1. Ca3In2Te4 (0001) surface in P-3m1: DFT-r2SCAN ionization energy 4.71 eV
2. BeGaAsTe (11-20) surface in R3m: r2SCAN+rVV10 ionization energy 5.33 eV
3. CuGeO3 (copper germanate) in P-1, (001) surface: r2SCAN+U+rVV10 ionization energy 6.49 eV
4. Ba3Sc2Te2O12 (001) surface in P-4m2: DFT-r2SCAN ionization energy 5.53 eV
5. Cd3Se2S in Cc, (010) surface: r2SCAN+rVV10 ionization energy 6.04 eV
6. AgBiO2 in R-3m, (01-12) surface: r2SCAN+rVV10 ionization energy 4.43 eV
7. Cu2SiO3 (010) surface in Amm2: DFT-r2SCAN ionization energy 5.18 eV
8. Tl2InGaTe4 (110) surface in I-42m: r2SCAN+rVV10 ionization energy 4.52 eV
9. Ag3VTe4 (100) surface in P-43m: r2SCAN+rVV10 ionization energy 4.32 eV
10. CuInTe2 (copper indium telluride) in P2_12_12_1, (100) surface: r2SCAN+rVV10 ionization energy 5.14 eV
11. Fr2Sc4O7 (010) surface in P2_1/c: r2SCAN+rVV10 ionization energy 3.33 eV
12. Mg3BiN (100) surface in Pm-3m: DFT-r2SCAN ionization energy 4.65 eV
13. Na2BeSiSe4 (010) surface in Pc: DFT-r2SCAN ionization energy 5.70 eV
14. TlV3O6 in P21/m, (001) surface: DFT-r2SCAN ionization energy 3.98 eV
15. SrAg2V4O12 (111) surface in P4/nbm: DFT-r2SCAN ionization energy 6.78 eV
16. Mg2RhSnSbO8 in C2, (100) surface: DFT-r2SCAN ionization energy 5.07 eV
17. PbBe3O4 (10-10) surface in P-62c: DFT-r2SCAN ionization energy 4.65 eV
18. α-Ga4GeO8 (20-1) surface in C2/m: DFT-r2SCAN ionization energy 8.18 eV
19. CuHg2Cd8MoTe8Se4 (010) surface in Cm: r2SCAN+rVV10 ionization energy 5.13 eV
20. NaGaGeO4 (100) surface in I-4: DFT-r2SCAN ionization energy 7.21 eV
21. Ti2OTe2 (001) surface in I4/mmm: DFT-r2SCAN ionization energy 5.11 eV
22. TlSrPb2SnV3O12 (001) surface in P-1: DFT-r2SCAN ionization energy 6.45 eV
23. CaSiTeO6 (10-12) surface in P6_322: DFT-r2SCAN ionization energy 6.50 eV
24. BaB2O4 in R-3, (01-15) surface: r2SCAN+rVV10 ionization energy 5.58 eV
25. KGa2RuO6 (001) surface in Cmcm: r2SCAN+rVV10 ionization energy 3.77 eV
26. MnBrCl (001) surface in Pmmn: r2SCAN+rVV10 ionization energy 7.16 eV
27. 4H-indium(III) nitride (11-20) surface: r2SCAN+rVV10 ionization energy 5.44 eV
28. Ba7Sr6Hg(O2)14 (032) surface in P-1: DFT-r2SCAN ionization energy 4.58 eV
29. Ba3GeI2 in C2/m, (001) surface: DFT-r2SCAN ionization energy 3.44 eV
30. LiBiO2(OH)2 (101) surface in P2_1/c: r2SCAN+D4 ionization energy 6.31 eV
31. LiCuO2 (100) surface in P2_1/m: r2SCAN+U ionization energy 6.57 eV
32. Ba2AlNbO6 in R-3m, (01-18) surface: DFT-r2SCAN ionization energy 5.36 eV